TaNbWMn (space group P4mm, No. 99) by DFT-r2SCAN → Mn quadrupolar coupling constant C_Q (absolute value) 16.5 MHz, highest Mn NQR frequency 4.95 MHz
SrCaSnN (space group Cmcm, No. 63) by DFT-r2SCAN → N quadrupolar coupling constant C_Q (absolute value) 0.466 MHz, highest N NQR frequency 0.380 MHz
lithium hexafluorobismuthate (space group R3̄, No. 148) by DFT-r2SCAN → Bi quadrupolar coupling constant C_Q (absolute value) 15.2 MHz, highest Bi NQR frequency 2.54 MHz, V_zz at the F nucleus 18.1 ×10²¹ V/m², F-site field-gradient asymmetry parameter 0.07
SrMg₂Al (space group Cmcm, No. 63) by DFT-r2SCAN → Mg quadrupolar coupling constant C_Q (absolute value) 2.74 MHz, highest Mg NQR frequency 0.808 MHz, V_zz at the Al nucleus 0.84 ×10²¹ V/m², Al-site field-gradient asymmetry parameter 0.52, Al quadrupolar coupling constant C_Q (absolute value) 2.97 MHz, highest Al NQR frequency 0.849 MHz
rubidium germanium bromide (space group R3m, No. 160) by r²SCAN+rVV10 → Ge quadrupolar coupling constant C_Q (absolute value) 11.7 MHz, highest Ge NQR frequency 1.95 MHz, V_zz at the Br nucleus 28.3 ×10²¹ V/m², Br-site field-gradient asymmetry parameter 0.00, Br quadrupolar coupling constant C_Q (absolute value) 211 MHz, highest Br NQR frequency 106 MHz
AuAlS₂ (space group C2/c, No. 15) by r²SCAN+rVV10 → S quadrupolar coupling constant C_Q (absolute value) 9.46 MHz, highest S NQR frequency 5.41 MHz
LaAuN (space group P4/nmm) by DFT-r2SCAN → N quadrupolar coupling constant C_Q (absolute value) 2.56 MHz, highest N NQR frequency 1.92 MHz
BaBi₂F₁₁ (space group Ibam, No. 72) by DFT-r2SCAN → Bi quadrupolar coupling constant C_Q (absolute value) 307 MHz, highest Bi NQR frequency 51.1 MHz